DFT results

Q: What does HSEsol+SOC give for delafossite CoPdO2 (space group R-3m) ((10-10)-plane biaxial strain: +1.6%)?
A: The average DOS within approximately ±0.2 eV of the Fermi level is 0.077 states/eV per atom, the energy difference ΔE with respect to the unstrained lattice is 9.041 meV per atom and the average in-plane stress (σxx + σyy)/2 (tensile > 0) is 8.960 GPa.

Q: What does SCAN give for NaCl-type indium monotelluride?
A: The average DOS within approximately ±0.2 eV of the Fermi level is 0.467 states/eV per atom and the average electron speed at the Fermi level is 9.932 10⁵ m/s.

Task: estimate the DFT-HSE06 result for GaRh2Ta (space group P4/mmm).
Answer: average DOS within approximately ±0.2 eV of the Fermi level 0.372 states/eV per atom and average electron speed at the Fermi level 7.552 10⁵ m/s

Task: estimate the DFT-HSE06 result for Ga3AlN3As (space group Cm).
Answer: average DOS within approximately ±0.2 eV of the Fermi level 0.037 states/eV per atom

Task: estimate the mBEEF result for Zr4AsN2S (space group P-6m2).
Answer: average DOS within approximately ±0.2 eV of the Fermi level 0.380 states/eV per atom

Q: What does OFR2 give for FeMn3Hf2 (space group R-3m) (uniaxial strain ∥ [0001]: +1%)?
A: The average DOS within approximately ±0.2 eV of the Fermi level is 0.784 states/eV per atom, the spin polarisation near the Fermi level is 22.05 % and the maximum local spin moment is 1.725 Bohr magnetons.

Task: estimate the BEEF-vdW result for Ru3Nb2Hf (space group P4/mmm).
Answer: average DOS within approximately ±0.2 eV of the Fermi level 1.236 states/eV per atom

Q: What does r²SCAN-L give for tungsten phosphide (space group P6_3/mmc) (starting prototype: NiAs)?
A: The average DOS within approximately ±0.2 eV of the Fermi level is 0.397 states/eV per atom, the average electron speed at the Fermi level is 6.523 10⁵ m/s and the relative energy vs. the Pnma polymorph is 47.79 meV per atom.

Q: What does rSCAN give for 2H-tantalum disulfide?
A: The average DOS within approximately ±0.2 eV of the Fermi level is 0.765 states/eV per atom.

Task: estimate the DFT-r2SCAN result for AlRu3Ta2 (space group Cmmm).
Answer: average DOS within approximately ±0.2 eV of the Fermi level 0.621 states/eV per atom, polarization-averaged intraband plasma energy 3.816 eV and (ρλ)_avg over directions 13.88 10⁻¹⁶ Ω m²

Q: What does r²SCAN+D3(BJ) give for SiGe4C (space group P3m1) (at 4.5 GPa)?
A: The average DOS within approximately ±0.2 eV of the Fermi level is 0.070 states/eV per atom.

Q: What does HSE03+SOC give for Sn2AgCo (space group P-3m1)?
A: The average DOS within approximately ±0.2 eV of the Fermi level is 0.478 states/eV per atom and the average electron speed at the Fermi level is 7.393 10⁵ m/s.

Task: estimate the DFT-r2SCAN result for PdNiGe (space group P4/nmm) (+1.5% biaxial strain in the (110) plane).
Answer: average DOS within approximately ±0.2 eV of the Fermi level 0.176 states/eV per atom, energy difference ΔE with respect to the unstrained lattice 5.783 meV per atom and average in-plane stress (σxx + σyy)/2 (tensile > 0) 4.434 GPa

Q: What does DFT-r2SCAN give for In2Ag (space group P4/nmm)?
A: The average DOS within approximately ±0.2 eV of the Fermi level is 0.335 states/eV per atom, the polarization-averaged intraband plasma energy is 7.689 eV, the ab-plane unscreened plasma frequency is 8.161 eV, the Drude ħω_p (c-axis component) is 6.647 eV, the (ρλ)_avg over directions is 11.40 10⁻¹⁶ Ω m² and the product of resistivity and electron mean free path in the ab plane is 10.32 10⁻¹⁶ Ω m².

Q: What does DFT-HSE06 give for ScY2MgN (space group P4/mmm)?
A: The average DOS within approximately ±0.2 eV of the Fermi level is 0.434 states/eV per atom, the G_VRH is 60.04 GPa, the VRH-averaged elastic modulus E is 145.0 GPa, the C11 is 148.4 GPa, the C12 is 26.13 GPa and the C13 is 61.77 GPa.

Q: What does r²SCAN+rVV10 give for Al2Cu4TiSc (space group P4/mmm)?
A: The average DOS within approximately ±0.2 eV of the Fermi level is 0.277 states/eV per atom.